| crystal | case | functional | remark | result |
|---|---|---|---|---|
| a free-standing (100) film of 8 cation layers cut from tetragonal (P42/nmc) ZrO2 | indexed on a 3.6 × 3.6 × 5.2 Å cell, with 1 × (O replaced by 2 Cl) on each face per 37 Å² cell | r2SCAN+rVV10 | not checked against measurements; rough, as the bare film leaves this phase | substitution energy per O replaced with 2 Cl, relative to the clean slab, with HCl as reactant and H2O as by-product (negative if exothermic) -2.130 eV |
| slab model of the orthorhombic Pca21 HfO2 (011) surface (free-standing, 8 cation layers) | polar axis c, with 1 × (3 O replaced by 2 N) on each face per 37 Å² cell | r2SCAN+rVV10 | not checked against measurements; includes the effect of the field from its faces' net charge; rough, as the bare film leaves this phase | substitution energy relative to the bare film per 3 O replaced with 2 N, with NH3 as reactant and H2O as product (negative if favourable) 5.279 eV |